DFT results

Calculations on Ge2As2Se5 (P-3m1) with optB86b-vdW yield a formation energy of -0.17 eV per atom.
Calculations on Co3Ru (Pm-3m) with r²SCAN yield a formation energy of 0.14 eV per atom.